Computed values

compound & system & functional & remark & result \\
\hline
SiH2I2* on the Ni-terminated δ-Ni2Si(100) surface (axes b < a < c) & - & rev-vdW-DF2 & this method missed its lab check; an adsorbate has partly split; some starts fell apart, so it may be short-lived & adsorption energy ΔE_ads (exothermic negative) -2.64 eV; E_form (ref. HI(g), SiH4(g), H2(g)) -3.97 eV \\
atomic Cl surface species on the Si-terminated (10-12) face of NbSi2 & - & optB88-vdW//rev-vdW-DF2 & the same calculation in rev-vdW-DF2 missed its lab check & adsorption energy ΔE_ads (exothermic negative) -3.67 eV; formation energy relative to HCl(g) and H2(g) -1.47 eV \\
Hf(NMe2)4 adsorbed on a free monolayer of WSe2 & coverage 0.66 per nm², intact & HSE06-D3//r²SCAN+rVV10 & not checked against measurements & adsorbate binding energy Eb (more negative = stronger binding) -1.15 eV \\
AlMe3 adsorbed on bare monoclinic WO3(001) & coverage 0.92 per nm², intact & rev-vdW-DF2//r²SCAN+rVV10 & not checked against measurements; the gap nearly closes, so it's sensitive to the cell and method; counts from the monomer, though the vapour can be largely dimers; at best metastable, as a reacted form is lower in r2SCAN+rVV10 & adsorbate binding energy Eb (more negative = stronger binding) -1.02 eV \\
pyridine adsorbed on a free monolayer of h-BN & coverage 0.74 per nm², intact & r²SCAN+rVV10 & not checked against measurements & adsorbate binding energy Eb (more negative = stronger binding) -0.44 eV \\
WF6 adsorbed on Ge(100)-(2×1), with one Cl on each dimer atom & coverage 0.78 per nm², intact & rev-vdW-DF2//r²SCAN+rVV10 & not checked against measurements & adsorbate binding energy Eb (more negative = stronger binding) -0.18 eV \\
N2H4 on OH-terminated hexagonal La2O3(0001) with 10.0 OH per square nanometre & coverage 0.83 per nm², intact & ωB97M-V//r²SCAN+rVV10 & not checked against measurements; distant slab atoms move, so it may depend on the cell's size; one of several forms of this termination; the surface is metastable, as it has a lower form; a bond of the surface opens & adsorbate binding energy Eb (more negative = stronger binding) -0.97 eV \\
SiBr4 adsorbed on C54-TiSi2(111) with Si termination & - & optB88-vdW//rev-vdW-DF2 & the same calculation in rev-vdW-DF2 missed its lab check & adsorption energy ΔE_ads (exothermic negative) -0.60 eV; E_form (ref. HBr(g), SiH4(g), H2(g)) -3.69 eV \\
atomic H on bare alpha-Al2O3(1-102) & coverage 0.82 per nm² & HSE06-D3//r²SCAN+rVV10 & not checked against measurements & adsorbate binding energy Eb (more negative = stronger binding) -0.69 eV; Ead referenced to 0.5 H2 1.58 eV \\
SiH4 adsorbed on Mo(110) precovered with 7.1 F per nm² & 1.12 nm² cell & rev-vdW-DF2 & this method missed its lab check on clean surfaces; the layer rearranges into a higher form than its reference, and a lower one may exist; an adsorbed state may be short-lived; it may split as it lands & adsorption energy ΔE_ads (exothermic negative) -1.80 eV; coverage-induced change in adsorption energy from the clean surface (positive if weaker) 0.65 eV \\
adsorbed AlH2(acac) on the mixed Al/Rh-terminated RhAl(110) surface & acac: acetylacetonate & rev-vdW-DF2 & this method missed its lab check & adsorption energy ΔE_ads (exothermic negative) -3.20 eV; formation energy relative to Al(s), CH4(g), H2O(g) and H2(g) 1.03 eV \\
SF4 on Si(100)(2×1) with a single OH and a single H on each dimer, the OH groups aligned on one side of the row & coverage 0.85 per nm², intact & HSE06-D3//r²SCAN+rVV10 & not checked against measurements; at best metastable, as a reacted form is lower in r2SCAN+rVV10 & adsorbate binding energy Eb (more negative = stronger binding) -0.44 eV \\